Calculated properties

| Crystal | Case | Functional | Remark | Quadrupole coupling C_Q of ⁷¹Ga [MHz] |
|---|---|---|---|---|
| low-density a-InGaZnO4 (ρ = 5.53 g/cm³) | Ga atom (bonded to 4 O; 3.32 Å from the defect) at an O vacancy (charge +2; the missing O was bonded to 1 In, 2 Ga and 1 Zn; nearest metals In at 2.4 Å, Ga at 2.5 Å, Zn at 2.5 Å, Ga at 2.7 Å and Ga at 3.3 Å) | HSE06 on r2SCAN geometries | such values missed their lab check; a learned potential made the glass | -15.7 |